{"formula": "K2ZnSiSe4", "sg": "Fddd", "xc": "r2SCAN+rVV10", "E_form [eV/atom]": -1.0}
{"formula": "RbNaTlF3", "sg": "P21/m", "xc": "r²SCAN", "E_form [eV/atom]": -2.5}
{"formula": "Ba₂PdSi₃", "sg": "Fmmm", "xc": "r²SCAN", "E_form [eV/atom]": -0.6}
{"formula": "NaInPu₂Cl₈", "sg": "P2/m", "xc": "r2SCAN+rVV10", "E_form [eV/atom]": -2.1}
{"formula": "Rb₃Pr₂PmS₆", "sg": "C2/m", "xc": "r2SCAN+rVV10", "E_form [eV/atom]": -2.1}
{"formula": "Pd₁₂InBi₃", "sg": "P4/mmm", "xc": "r²SCAN", "E_form [eV/atom]": -0.3}
{"formula": "CeYZn2As2O2", "sg": "P4mm", "xc": "r²SCAN", "E_form [eV/atom]": -2.0}
{"formula": "CsSb₂", "sg": "C2/m", "xc": "r2SCAN+rVV10", "E_form [eV/atom]": -0.4}
{"formula": "MnNpO₄", "sg": "Cmmm", "xc": "r2SCAN+U", "E_form [eV/atom]": -2.7}
{"formula": "Ni2Ir", "sg": "Cm", "xc": "r²SCAN", "E_form [eV/atom]": 0.0}
{"formula": "AlSe₂", "sg": "C2/m", "xc": "r2SCAN+rVV10", "E_form [eV/atom]": -0.7}
{"formula": "Rb2MnSe3", "sg": "Cmcm", "xc": "r2SCAN+rVV10", "E_form [eV/atom]": -1.0}
{"formula": "Na3Ba2SrBiSb2", "sg": "Amm2", "xc": "r2SCAN+rVV10", "E_form [eV/atom]": -1.0}
{"formula": "Tl2SrMnF6", "sg": "Pmmn", "xc": "r2SCAN+U", "E_form [eV/atom]": -2.9}
{"formula": "MnNi₂Pt", "sg": "P4/mmm", "xc": "r²SCAN", "E_form [eV/atom]": -0.4}
{"formula": "LiSc(CN2)2", "sg": "Pbcn", "xc": "r²SCAN", "E_form [eV/atom]": -0.9}
{"formula": "Cs2Pd(CO3)2", "sg": "C2/m", "xc": "r²SCAN", "E_form [eV/atom]": -1.5}
{"formula": "CaFeSn₃", "sg": "I4mm", "xc": "r²SCAN", "E_form [eV/atom]": -0.1}
{"formula": "CeI₂Br", "sg": "P2₁/m", "xc": "r2SCAN+U", "E_form [eV/atom]": -1.9}
{"formula": "LaRhPtP", "sg": "P4/nmm", "xc": "r²SCAN", "E_form [eV/atom]": -1.2}
{"formula": "Na₃TcN₃", "sg": "P2₁/c", "xc": "r²SCAN", "E_form [eV/atom]": -0.4}
{"formula": "C₂H₇AgN₆O", "sg": "P2₁/c", "xc": "r2SCAN+rVV10", "E_form [eV/atom]": -0.1}
{"formula": "GeO", "sg": "I4/m", "xc": "r2SCAN+rVV10", "E_form [eV/atom]": -1.2, "experiment": "GeO (phase not stated): formation enthalpy = -262 kJ/mol, or -1.36 eV/atom (298 K)"}
{"formula": "C₂₅H₃₀Cl₂FeN₆O₈", "sg": "P1", "xc": "r2SCAN+rVV10", "E_form [eV/atom]": -0.1}
{"formula": "Na₃AuTe₂", "sg": "R-3c", "xc": "r2SCAN+rVV10", "E_form [eV/atom]": -0.8}
{"formula": "FeIn₂PuO₈", "sg": "Cmmm", "xc": "r2SCAN+U", "E_form [eV/atom]": -1.9}
{"formula": "NbMnCoIr", "sg": "Pmmm", "xc": "r²SCAN", "E_form [eV/atom]": -0.3}
{"formula": "FeMo₂Se₄", "sg": "P-1", "xc": "r²SCAN", "E_form [eV/atom]": -0.5}
{"formula": "Cs4BeBi2", "sg": "R-3m", "xc": "r2SCAN+rVV10", "E_form [eV/atom]": -0.4}
{"formula": "VPt₆Sn", "sg": "P4/mmm", "xc": "r²SCAN", "E_form [eV/atom]": -0.5}
{"formula": "Na", "sg": "Im-3m", "xc": "r²SCAN", "E_form [eV/atom]": 0.0}
{"formula": "RbSrVCl₆", "sg": "P312", "xc": "r2SCAN+U+rVV10", "E_form [eV/atom]": -2.1}